{"compound": "H-covered Si(110)", "system": "reaction SnH4(g) + H* → SnH3* + H2(g) (exchange with a surface group; the molecule's Sn atom gives one of its own H atoms to the leaving group, and takes the surface's) at a surface Si atom, 1.25 nm² cell", "method": "RPBE//r2SCAN+rVV10", "remark": "not checked against measurements", "activation barrier (from the adsorbed state) [eV]": 1.91, "transition-state energy (relative to the separated reactants) [eV]": 2.00, "reverse barrier (from the adsorbed products) [eV]": 2.05, "overall barrier (largest rise from any state to a later one, desorption included) [eV]": 2.00}
{"compound": "Ge(001)-2x1:H", "system": "reaction GaCl3(g) + H* → GaCl2* + HCl(g) (exchange with a surface group; the two bonds swap partners) at a surface Ge atom, surface supercell of 2.56 nm²", "method": "ωB97M-V//r2SCAN+rVV10 with a CCSD(T) cluster correction", "remark": "not checked against measurements; a lower path may exist", "activation barrier (from the adsorbed state) [eV]": 1.39, "transition-state energy (relative to the separated reactants) [eV]": 0.58, "reverse barrier (from the adsorbed products) [eV]": 0.97, "overall barrier (largest rise from any state to a later one, desorption included) [eV]": 1.39}
{"compound": "clean (110) facet of W", "system": "reaction pyrrole → C4H4N* + H* (by C-H scission), supercell area of 1.13 nm²", "method": "optB88-vdW//r2SCAN+rVV10", "remark": "r2SCAN+rVV10 missed its lab check on barriers", "activation barrier (from the adsorbed state) [eV]": 0.93, "transition-state energy (relative to the separated reactants) [eV]": -1.26}
{"compound": "amorphous SiO2 with 4.1 OH per nm²", "system": "reaction O-H* + PCl3 → O-PCl2* + HCl, 1.45 nm² cell", "method": "HSE06-D3(BJ)//r2SCAN+rVV10", "remark": "r2SCAN+rVV10 missed its lab check on barriers; one patch of a glass that a learned potential made; the slab has a lower form", "activation barrier (from the adsorbed state) [eV]": 1.64, "transition-state energy (relative to the separated reactants) [eV]": 0.89}
{"compound": "β-Si3N4(0001) surface terminated with 6.0 OH nm⁻² and 6.0 NH nm⁻²", "system": "reaction O-H* + MoO2(acac)2 → O-MoO(OH)(acac)2* (MoO2(acac)2 = bis(acetylacetonato)dioxomolybdenum), supercell area of 1.50 nm²", "method": "ωB97M-V//r2SCAN+rVV10", "remark": "r2SCAN+rVV10 missed its lab check on barriers; a higher saddle may lie on the way; an unconfirmed saddle; the slab has a lower form", "activation barrier (from the adsorbed state) [eV]": 1.50, "transition-state energy (relative to the separated reactants) [eV]": 0.12}
{"compound": "clean (111) facet of Cu", "system": "reaction SiMe2(C2H4CF3)(NMe2) → SiMe2(C2H4CF3)* + NMe2* (SiMe2(C2H4CF3)(NMe2) = (dimethylamino)dimethyl(3,3,3-trifluoropropyl)silane), supercell area of 0.88 nm²", "method": "optB88-vdW//r2SCAN+rVV10", "remark": "r2SCAN+rVV10 missed its lab check on barriers; crowded by its periodic images", "activation barrier (from the adsorbed state) [eV]": 1.88, "transition-state energy (relative to the separated reactants) [eV]": 0.86}
{"compound": "otherwise Cl-terminated Si(001)-(2×1) with rebonded SB steps", "system": "reaction H* + H* → H2(g) (recombinative desorption) at two neighbouring rebonded atoms at a step's foot (Ge-H and Ge-H), surface supercell of 4.73 nm²", "method": "HSE06-D3(BJ)//r2SCAN+rVV10", "remark": "r2SCAN+rVV10 missed its lab check on barriers; a state with two lone dangling bonds may have a lower, spin-polarized form", "activation barrier [eV]": 1.68, "reverse barrier (from the adsorbed products) [eV]": 0.03, "overall barrier (largest rise from any state to a later one, desorption included) [eV]": 1.74}
{"compound": "amorphous Al2O3 with 7.2 OH per nm²", "system": "reaction [C2H5O]* + Mo(PhEt)2 → [C2H5O]Mo(PhEt)* + PhEt (Mo(PhEt)2 = bis(ethylbenzene)molybdenum) at a full inhibitor layer of ethanol (bound by EtOH + OH* → C2H5O* + H2O; 5.4 per nm²), 1.11 nm² cell", "method": "r2SCAN+rVV10", "remark": "not checked against measurements; an unconfirmed saddle; crowded by its periodic images; one patch of a glass that a learned potential made; the slab has a lower form", "activation barrier (from the adsorbed state) [eV]": 2.75}
{"compound": "AlN(0001), with three F for every four top Al atoms", "system": "etch step *AlF2 + HF(g) → *AlF2-F + H (on 1 N) (HF splitting its H-F bond), 1.00 nm² cell", "method": "HSE06-D3(BJ)//r2SCAN+rVV10", "remark": "not checked against measurements; the polar slab has an unscreened field", "activation barrier (from the adsorbed state) [eV]": 1.34, "transition-state energy (relative to the separated reactants) [eV]": -0.28}
{"compound": "amorphous HfO2 surface with an OH density of 6.7 nm⁻²", "system": "reaction O-H* + SiMe2(NMe2)2 → O-SiMe2(NMe2)* + HNMe2 (SiMe2(NMe2)2 = bis(dimethylamino)dimethylsilane), supercell area of 1.19 nm²", "method": "rev-vdW-DF2//r2SCAN+rVV10", "remark": "r2SCAN+rVV10 missed its lab check on barriers; one patch of a glass that a learned potential made", "activation barrier (from the adsorbed state) [eV]": 0.56, "transition-state energy (relative to the separated reactants) [eV]": -0.39}
{"compound": "bare Ru(0001)", "system": "reaction H2 → H* + H*, 1.01 nm² cell", "method": "r2SCAN+rVV10", "remark": "this method missed its lab check on barriers; the adsorbed molecule has a nearly broken bond", "activation barrier (from the adsorbed state) [eV]": 0.02}
{"compound": "bare r-TiO2(110) (r = rutile)", "system": "etch step *OH + *OH → *O + H2O(g) (H2O forming from OH and a neighbouring OH; once the site has reacted with 2 HBr), cell area 1.15 nm²", "method": "ωB97M-V//r2SCAN+rVV10", "remark": "not checked against measurements; sensitive to the slab's thickness; the initial surface may have a lower form", "activation barrier [eV]": 1.67, "reverse barrier (from the adsorbed products) [eV]": 1.07}
{"compound": "TiN(100) (clean surface)", "system": "reaction Mo(cht)(CO)3 → C10H7MoO3* + H* (by C-H scission, on the surface's metal atoms; Mo(cht)(CO)3 = tricarbonyl(cycloheptatriene)molybdenum) at a full inhibitor layer of butylphosphonic acid (bound by BuPO3H2 → PC4H10O3* + ½ H2; 5.6 per nm²), less one molecule per cell,, supercell area of 1.78 nm²", "method": "rev-vdW-DF2//r2SCAN+rVV10", "remark": "not checked against measurements; from a constrained structure, not a true saddle; its electronic state is in doubt", "activation barrier (from the adsorbed state) [eV]": 4.64}